Simulation summary

Compound  Space group  System  Theory  Computed bandgap [eV]
CdLiAgSiSe4  I-4, tetragonal  -  RS-DDH  2.12
InZn2Sc3  P4/mmm, tetragonal  (101) surface, 9.5 Å thick  HSE06  0.00
CaCu2GeSe4  I-42m  (100) surface, 12.2 Å film  HSE12s  2.01
ZnPt2Sc  I-4m2, tetragonal  (100) surface, 3.8 Å thick  WC  0.00